Computed values

crystal & space group & system & method & remark & result \\
\hline
InAlP$_{2}$ & P$\bar{4}$m2 & As in an interstitial position & r²SCAN with HSE06 band edges & a lower state may be missing; a charge may not be stable; an unsure finite-size correction & (+3/+1) transition level above the valence band 0.06 eV; (+3/+1) transition level below the conduction band 2.20 eV \\
bromellite (BeO) & - & Rh dopant on a Be site & r²SCAN with HSE06 band edges & less sure for a partly filled d or f shell; the host's gap may be too narrow & (+1/0) donor level above the valence band 3.32 eV; donor ionization energy (+1/0) 6.24 eV; acceptor ionization energy (0/-1) 5.47 eV; (0/-1) acceptor level below the conduction band 4.10 eV; (-1/-2) double acceptor level above the valence band 7.10 eV; (-1/-2) double acceptor level below the conduction band 2.46 eV \\
galena (PbS) & Fm$\bar{3}$m & Br dopant on a S site & DD-RSH-CAM + a hydrogenic model with r²SCAN's band mass & spin-orbit coupling matters here, and is left out; this method missed its lab check & (+1/0) donor level above the valence band 0.59 eV; donor ionization energy (+1/0) 0.00 eV \\
m-HfO$_{2}$ & - & Al dopant on a Hf site next to a Ta dopant on a Hf site, ground-state configuration in each charge state & DD-r²SCAN & its two charges lie on unlike sites or axes; not checked against measurements & acceptor ionization energy (0/-1) 5.30 eV; dε(0/-1)/dP, referenced to the VBM 23 meV/GPa; rate of change with pressure of E$_{C}$ − E$_{T}$ for the (0/-1) level -15 meV/GPa \\
cristobalite-like GeSe$_{2}$ & I$\bar{4}$2d & Ni in an interstitial position & HSE06 hybrid DFT & a lower state may be missing; less sure for a partly filled d or f shell; the host's gap may be too narrow; this method missed its lab check & (+1/-1) transition level above the valence band 1.97 eV; (+1/-1) transition level below the conduction band 0.47 eV \\
Nb on Mo's site beside Cl on S's site in free-standing monolayer 2H-MoS$_{2}$ & - & - & r²SCAN+rVV10 + SOC & such values missed their lab check & acceptor ionization energy (0/-1) 1.99 eV; (0/-1) acceptor level below the conduction band -0.26 eV; ε(0/-1) − E$_{vac}$ -4.13 eV \\
hafnon (HfSiO$_{4}$) & - & Cu in an interstitial position & r²SCAN with HSE06 band edges & a lower state may be missing; less sure for a partly filled d or f shell; a charge may not be stable; the carriers may be the host's own; an unsure finite-size correction; the host's gap may be too narrow & (+3/+2) triple donor level above the valence band 0.22 eV; (+3/+2) triple donor level below the conduction band 7.02 eV \\
monoclinic ZrO$_{2}$ & - & Sc dopant on a Zr site next to an O vacancy, ground-state configuration in each charge state & r2SCAN meta-GGA & its two charges lie on unlike sites or axes; not checked against measurements & acceptor ionization energy (0/-1) 3.76 eV; dε(0/-1)/dP, referenced to the VBM 4 meV/GPa; rate of change with pressure of E$_{C}$ − E$_{T}$ for the (0/-1) level -3 meV/GPa \\